rhombohedral GeO6SnZn2 [R3] was studied in r²SCAN, where its direction-averaged hole mass mh (harmonic mean) equals 2.697 m0. Within LDA+U, VO2 [Fm-3m] is found to have a density of states within about 0.2 eV of the Fermi energy of 0.603 states/eV per atom, a mean Fermi velocity ⟨vF⟩ of 1.943 10⁵ m/s, a DOS spin polarization near EF of 91.78 % and a largest local spin magnetic moment μ_spin of 1.260 Bohr magnetons. TlScF6 [R-3] was studied in r²SCAN, where its elastic tensor component C33 equals 62.65 GPa, its elastic tensor component C44 equals 36.20 GPa, its Poisson's ratio (Voigt–Reuss–Hill average) equals 0.115, its longitudinal sound speed in the polycrystalline material equals 2.912 km/s, its transverse elastic wave velocity in the polycrystal equals 1.921 km/s and its θD from the mean sound velocity equals 253.6 K. orthorhombic Al2CuIr2MnZr2 [Fmm2] was studied in PET-OMat-S (machine-learned potential), where its G_VRH equals 64.54 GPa, its Hill-averaged Young's modulus equals 170.9 GPa, its ω_max(Γ) of the simulation cell equals 323.8 cm⁻¹, its energy relative to the P-4m2 ordering with 100% unlike pairs equals 43.33 meV per atom, its Poisson's ratio (Voigt–Reuss–Hill average) equals 0.324 and its longitudinal sound speed in the polycrystalline material equals 4.982 km/s. Within PBEsol, monoclinic Al3AsSb2 [Cm] is found to have an average volume per atom of 21 Å³ per atom. La2CoPtC [P4/mmm] (on the lattice of La2CoAuC) was studied in optB88-vdW, where its calculated VBM–CBM gap equals 0.0 eV. S [Cmme] was studied in r²SCAN+D3(BJ), where its direction-averaged hole mass mh (harmonic mean) equals 0.597 m0. rhombohedral Ar [R-3m] was studied in HISS, where its calculated lowest direct bandgap equals 11.08 eV. Experimentally, Ar (fcc, Fm-3m) has a band gap of 14.2 eV.